DFT results

Compound	Symmetry	Case	Functional	Remark	Result
TaHf₂S₄Se₂	Cm	-	HSE06+D3(BJ)	-	density of states within about 0.4 eV of the Fermi energy 0.339 states/eV per atom
Gd2Te3	Pnma	(100) surface, 11.9 Å film	PBEsol	-	average distance from each atom to its closest neighbor 3.039 angstrom; extent of the slab's atomic coordinates along the surface normal 11.19 angstrom; minimum interatomic distance 2.972 angstrom
In2GaAl4P7	Imm2	Pb substituting for In, 1 in 4	LDA	doubtful	calculated largest gap near EF 0.546 eV
IrPt	P4/nmm	copper-on-iridium substitution, 1 out of 16	MS-B86bl	doubtful: it includes the strain energy of another functional's geometry	substitution energy 0.09 eV
(010) ScRhGe surface	Pnma	film thickness 6.2 Å	r2SCAN	-	average distance from each atom to its closest neighbor 2.552 angstrom; extent of the slab's atomic coordinates along the surface normal 4.339 angstrom; minimum interatomic distance 2.458 angstrom
GaBPSb	P3m1	neutral antimony vacancy, supercell of 36 atoms	LDA	doubtful: the moment doesn't fit the electron count, so bands are partly filled on this k-mesh	total spin magnetic moment of the cell 0.501 μ_B; maximum local spin moment 0.022 μ_B
BaSrTiSnO₆	F4̄3m	-	PBEsol	doubtful	CBM effective mass 3.01 mₑ
Pb2Sn8SeSTe8	Cmmm	-	r2SCAN	-	volumetric mass density 6.560 g/cm³; average distance from each atom to its closest neighbor 3.109 angstrom; lattice constant a 6.298 angstrom; lattice parameter b 31.86 angstrom; lattice parameter c 6.297 angstrom; average nearest-neighbor distance around Se (CN = 6) 3.128 angstrom
(100) IrRhCo₂ surface	I4̄m2	film thickness 3.6 Å	HSE06	-	magnetic moment 1.63 μ_B/atom
CsMgInAs₂	C2/m	neutral arsenic vacancy (3-fold site), 30-atom supercell, referenced to the pure elements	PBEsol	doubtful	E_form 1.47 eV
Pu₂Rh₂In	P4/mbm	-	LDA	-	density of states within about 0.2 eV of the Fermi energy 2.708 states/eV per atom; spin polarization near EF 80.13 %; maximum local spin moment 4.449 μ_B
(110) TiTaMo₂ surface	P4mm	film thickness 8.9 Å	mBEEF	-	calculated electronic band gap 0.00 eV
In₅GaP₄Sb₂	C222	neutral phosphorus interstitial, 24-atom supercell, referenced to the pure elements	LDA	doubtful: it includes the strain energy of another functional's geometry	E_form 2.13 eV
Cd5S2Se3	R3m	(11-20) surface, 8.5 Å film	HISS	-	CBM depth below vacuum 3.97 eV
(100) Cs₂CdGeTe₄ surface	I4̄2m	film thickness 18.0 Å	PET-MAD-S 1.6 (machine-learned potential)	-	γ_surf 0.19 J/m2
(101) Ti₅PdSb₂ surface	I4/mcm	film thickness 11.5 Å	r2SCAN+SOC	-	electron work function 3.89 eV
BaAg₂GaSn	P4/nmm	magnesium-on-tin substitution, 12.5% Mg-doped	HSE06	-	density of states within about 0.4 eV of the Fermi energy 0.393 states/eV per atom
(100) tetragonal KBH₄ surface	-	film thickness 4.6 Å	LDA	-	ionization potential (IP) 6.81 eV
SnB₂O₃F₂	P31m	-	r2SCAN+rVV10	-	average volume per atom 10.2 Å³ per atom
(100) TiCo₂Al₂ surface	I4mm	film thickness 11.2 Å	HSE06	-	electron work function 3.85 eV
(100) Na₄InBr₅ surface	I4/m	film thickness 14.4 Å	HSE06	-	calculated electronic band gap 2.87 eV
Ca₂PtGe₂	C2/m	neutral germanium on the platinum site, supercell of 30 atoms	r2SCAN	-	density of states within about 0.4 eV of the Fermi energy 0.346 states/eV per atom
(110) FrAt surface	Pm3̄m	film thickness 6.6 Å	HSE06	-	average distance from each atom to its closest neighbor 4.059 angstrom; extent of the slab's atomic coordinates along the surface normal 3.378 angstrom; minimum interatomic distance 4.059 angstrom
(001) Mg₄In₄Sn surface	I4/mmm	film thickness 6.6 Å	r2SCAN	doubtful	density of states within about 0.2 eV of the Fermi energy 0.483 states/eV per atom